Calculated properties

Si at the Σ17 (530)/[001] STGB of body-centered cubic W, one solute atom per 0.88 nm² | r2SCAN (remark: not checked against measurements) | free-surface segregation energy, ΔE_seg^FS, relative to substitutional solute in bulk W, for the lowest-energy site on either fracture surface (negative = segregation favored): -2.98 eV